We ran DFT (r2SCAN) on Nd3N2S in P-3m1 and found that its shear modulus is 78 GPa and its Young's modulus is 193 GPa. When Si3Y in I4/mmm is calculated with DFT (r2SCAN), the shear modulus is 54 GPa and the Young's modulus is 136 GPa. We ran r²SCAN+rVV10 on CdRbSe3Tl in C2/c and found that its shear modulus is 9 GPa and its Young's modulus is 24 GPa. When IrLi2Si3 in P6_3/mmc is calculated with DFT (r2SCAN), the shear modulus is 77 GPa and the Young's modulus is 192 GPa. We ran DFT (r2SCAN) on MnTa in Pm-3m and found that its shear modulus is 129 GPa and its Young's modulus is 332 GPa. We ran DFT (r2SCAN) on OV8 in P4_2/mnm and found that its shear modulus is 72 GPa and its Young's modulus is 193 GPa. When GaLu2O6Sc in P2_1/c is calculated with DFT (r2SCAN), the shear modulus is 91 GPa and the Young's modulus is 236 GPa. We ran DFT (r2SCAN) on Co2Cu2Sb4Ti3 in P-4m2 and found that its shear modulus is 62 GPa and its Young's modulus is 158 GPa. When Mn2RhO6 in P42/mnm is calculated with r²SCAN+U, the shear modulus is 111 GPa and the Young's modulus is 290 GPa. We ran r²SCAN+rVV10 on InGa2N3 in Cmc21 and found that its shear modulus is 90 GPa and its Young's modulus is 231 GPa. We ran DFT (r2SCAN) on GeO5Sm2 in Pnma and found that its shear modulus is 69 GPa and its Young's modulus is 179 GPa. When Co4Zn9 in I-43m is calculated with DFT (r2SCAN), the shear modulus is 55 GPa and the Young's modulus is 142 GPa. When Ga2O9Y4 in P2_1/c is calculated with DFT (r2SCAN), the shear modulus is 63 GPa and the Young's modulus is 163 GPa. We ran r²SCAN+U+rVV10 on SnVF8 in Pmna and found that its shear modulus is 23 GPa and its Young's modulus is 55 GPa. We ran r²SCAN+rVV10 on AsO6Sb3 in P2_1 and found that its shear modulus is 15 GPa and its Young's modulus is 36 GPa. We ran DFT (r2SCAN) on magnesium silicon arsenide in C222 and found that its shear modulus is 32 GPa and its Young's modulus is 82 GPa. We ran DFT (r2SCAN) on AlInMgO8Zn4 in R3m and found that its shear modulus is 54 GPa and its Young's modulus is 146 GPa. When Ge8S3Tl4 in P-3m1 is calculated with r²SCAN+rVV10, the shear modulus is 23 GPa and the Young's modulus is 58 GPa. We ran DFT (r2SCAN) on Al2GeO5 in Cmcm and found that its shear modulus is 108 GPa and its Young's modulus is 279 GPa. We ran DFT (r2SCAN) on O6Sc4Sr in C2/m and found that its shear modulus is 94 GPa and its Young's modulus is 238 GPa. We ran DFT (r2SCAN) on Be3O5Si in P2_1 and found that its shear modulus is 111 GPa and its Young's modulus is 269 GPa. We ran DFT (r2SCAN) on CuHf2IrSn2 in P-4m2 and found that its shear modulus is 74 GPa and its Young's modulus is 187 GPa. When Cu10Si3 in P-43m is calculated with DFT (r2SCAN), the shear modulus is 66 GPa and the Young's modulus is 173 GPa. We ran DFT (r2SCAN) on Al4Ca3Mg2P2Si4 in P-3m1 and found that its shear modulus is 47 GPa and its Young's modulus is 113 GPa.